We ran a fit to the RPA's screening (on r2SCAN's bands) on rhombohedral ordered Mg0.5Cd0.5O (R-3m) and found that its reciprocal screening length is 1.45 Å⁻¹.